Calculated properties

Pb2SSe, free-standing 2D crystal by revTPSS (remark: doubtful) -> E_vac − E_CBM 2.99 eV
tungsten diselenide, free-standing 2D crystal, keeping the WS2 lattice by HSE06@PBE -> E_vac − E_CBM 3.23 eV
Al4TeSSe2, sheet by DFT (r2SCAN) (remark: doubtful) -> E_vac − E_CBM 3.84 eV
Mo2SeTe3, sheet, +0.5% uniaxial strain along a shortest lattice vector by DFT-PBE (remark: doubtful) -> E_vac − E_CBM 3.98 eV
MoSSe, free-standing 2D crystal by DFT-PBE -> E_vac − E_CBM 4.09 eV
Ge4S3Se, free-standing 2D crystal, keeping the Sn4S3Se lattice by DFT (LDA) -> E_vac − E_CBM 4.23 eV
BiSbTe3, free-standing 2D crystal, uniaxial strain of -1.5% in the sheet plane, transverse to the shortest primitive vector by DFT (LDA) -> E_vac − E_CBM 3.78 eV
ZnSn3O4, free-standing 2D crystal, in-plane ε_xx = ε_yy = +4.5% by DFT-PBE (remark: doubtful) -> E_vac − E_CBM 2.48 eV